{"formula": "O3-type NaCrS2", "sg": "R-3m", "case": "-3% biaxial strain in the (0001) plane", "xc": "r²SCAN", "lowest Γ-point phonon frequency excluding acoustic modes (imaginary reported as negative) [cm-1]": 153.4}
{"formula": "Ba2VNbO6", "sg": "P4/mmm", "xc": "r²SCAN", "calculated energy band gap [eV]": 0.00}
{"formula": "Li2BiNbO6", "sg": "R-3", "xc": "vdW-DF", "remark": "without LO-TO splitting", "highest Γ-point phonon frequency [cm-1]": 670}
{"formula": "ordered NaTa0.5Nb0.5O3", "sg": "P4/mmm", "case": "-3% biaxial strain in the (001) plane", "xc": "HSE06@PBE", "calculated energy band gap [eV]": 3.65}